Calculated properties

* In-Ga-O in the amorphous phase (In:Ga at. ratio 2:1), O atom (bonded to 3 In and 1 Ga; 2.34 Å from the defect) at an O vacancy (charge 0; the missing O was bonded to 2 In and 2 Ga; nearest metals In at 1.8 Å, Ga at 1.8 Å, In at 2.1 Å, Ga at 2.3 Å and Ga at 3.7 Å): LAK on r²SCAN geometries (remark: such values missed their lab check; a learned potential made the glass) ¹⁷O QCC (C_Q) 3.65 MHz
* In-Ga-O in the amorphous phase (In:Ga at. ratio 1:5), O atom (bonded to 1 In and 2 Ga; 3.00 Å from the defect) at interstitial H (charge +1; as a hydroxyl; nearest metals Ga at 2.5 Å, Ga at 2.6 Å, In at 2.8 Å, Ga at 2.8 Å and Ga at 2.8 Å): r2SCAN meta-GGA (remark: such values missed their lab check; a learned potential made the glass; includes a lasting rearrangement of the glass) ¹⁷O QCC (C_Q) 7.23 MHz, electric field gradient asymmetry parameter 0.19
* In-Ga-O in the amorphous phase (In:Ga at. ratio 1:1), O atom (bonded to 1 In and 2 Ga; 3.04 Å from the defect) at interstitial H (charge -1; as a hydroxyl; nearest metals Ga at 2.4 Å, In at 2.5 Å, In at 2.6 Å, Ga at 3.1 Å and In at 3.2 Å): LAK on r²SCAN geometries (remark: such values missed their lab check; a learned potential made the glass; metals trap two of the electrons, and in HSE06 such forms are almost never as stable as charge +1; includes a lasting rearrangement of the glass) ¹⁷O QCC (C_Q) 4.20 MHz
* Ga-Zn-O in the amorphous phase (Ga:Zn at. ratio 1:2), O atom (bonded to 1 Ga and 3 Zn; 2.97 Å from the defect) at an O vacancy (charge +2; the missing O was bonded to 2 Ga and 2 Zn; nearest metals Zn at 2.1 Å, Ga at 2.2 Å, Ga at 2.5 Å, Zn at 2.6 Å and Zn at 3.1 Å): LAK on r²SCAN geometries (remark: such values missed their lab check; a learned potential made the glass; includes a lasting rearrangement of the glass; the sign means little, as η is near 1) ¹⁷O QCC (C_Q) -3.62 MHz
* amorphous In-Ga-Zn oxide (In:Ga:Zn = 3:1:1), O atom (bonded to 3 In; to 4 In without the defect; 1.82 Å from the defect) at interstitial H (charge -1; as a hydroxyl; nearest metals In at 2.7 Å, In at 2.7 Å, In at 2.7 Å, In at 2.8 Å and Ga at 3.1 Å): r2SCAN meta-GGA (remark: such values missed their lab check; a learned potential made the glass; metals trap two of the electrons, and in HSE06 such forms are almost never as stable as charge +1; includes a lasting rearrangement of the glass) ¹⁷O QCC (C_Q) -2.73 MHz, electric field gradient asymmetry parameter 0.74
* amorphous InGaZnO4 with a low mass density of 4.75 g cm⁻³, O atom (bonded to 2 In and 2 Zn; 3.93 Å from the defect) at an O vacancy (charge +2; the missing O was bonded to 2 In and 1 Ga; nearest metals Ga at 2.1 Å, In at 2.3 Å, In at 3.2 Å, In at 3.2 Å and Zn at 4.0 Å): r2SCAN meta-GGA (remark: such values missed their lab check; a learned potential made the glass; includes a lasting rearrangement of the glass) ¹⁷O QCC (C_Q) 2.09 MHz, electric field gradient asymmetry parameter 0.80
* amorphous Ga-Zn oxide (Ga:Zn = 5:1), O atom (bonded to 3 Ga; 3.35 Å from the defect) at interstitial H (charge -1; as a hydroxyl; nearest metals Ga at 2.3 Å, Ga at 2.3 Å, Zn at 3.0 Å, Ga at 3.0 Å and Ga at 3.1 Å): HSE06 on r²SCAN geometries (remark: such values missed their lab check; a learned potential made the glass; the structure isn't a minimum in HSE06; metals trap two of the electrons) ¹⁷O QCC (C_Q) 5.21 MHz
* amorphous In-Ga-Zn oxide (In:Ga:Zn = 2:3:1), O atom (bonded to 3 Ga; 2.92 Å from the defect) at interstitial H (charge +1; as a hydroxyl; nearest metals Ga at 2.3 Å, Ga at 2.5 Å, Ga at 2.5 Å, Ga at 2.9 Å and Zn at 3.0 Å): r2SCAN meta-GGA (remark: such values missed their lab check; a learned potential made the glass; includes a lasting rearrangement of the glass) ¹⁷O QCC (C_Q) 5.94 MHz, electric field gradient asymmetry parameter 0.10
* Ga-Zn-O in the amorphous phase (Ga:Zn at. ratio 1:5), O atom (bonded to 4 Zn; 3.71 Å from the defect) at an O vacancy holding two H (charge +2; as one H on metal and a hydroxyl; the missing O was bonded to 1 Ga and 3 Zn; nearest metals Ga at 1.7 Å, Zn at 2.1 Å, Zn at 2.1 Å, Zn at 2.3 Å and Zn at 3.4 Å): r2SCAN meta-GGA (remark: such values missed their lab check; a learned potential made the glass; the sign means little, as η is near 1) ¹⁷O QCC (C_Q) -2.02 MHz, electric field gradient asymmetry parameter 0.92
* In-Zn-O in the amorphous phase (In:Zn at. ratio 2:1), O atom (bonded to 2 In and 1 Zn; 3.56 Å from the defect) at interstitial H (charge +1; as a hydroxyl; nearest metals In at 2.6 Å, In at 2.7 Å, In at 2.7 Å, Zn at 2.8 Å and In at 2.9 Å): r2SCAN meta-GGA (remark: such values missed their lab check; a learned potential made the glass; includes a lasting rearrangement of the glass) ¹⁷O QCC (C_Q) 4.24 MHz, electric field gradient asymmetry parameter 0.50
* Ga-Zn-O in the amorphous phase (Ga:Zn at. ratio 1:1), O atom (bonded to 2 Ga and 1 Zn; 1.75 Å from the defect) at interstitial H (charge +1; as a hydroxyl; nearest metals Ga at 2.4 Å, Zn at 2.4 Å, Ga at 2.7 Å, Ga at 2.7 Å and Zn at 2.9 Å): r2SCAN meta-GGA (remark: such values missed their lab check; a learned potential made the glass; includes a lasting rearrangement of the glass) ¹⁷O QCC (C_Q) -4.11 MHz, electric field gradient asymmetry parameter 0.52
* amorphous In-Ga-Zn-O (In:Ga:Zn = 1:2:1), O atom (bonded to 1 In, 1 Ga and 1 Zn; 3.15 Å from the defect) at an O vacancy holding two H (charge +2; as one H on metal and a hydroxyl; the missing O was bonded to 2 In, 1 Ga and 1 Zn; nearest metals Zn at 2.0 Å, In at 2.2 Å, In at 2.3 Å, Ga at 2.5 Å and In at 3.4 Å): r2SCAN meta-GGA (remark: such values missed their lab check; a learned potential made the glass) ¹⁷O QCC (C_Q) 3.72 MHz, electric field gradient asymmetry parameter 0.81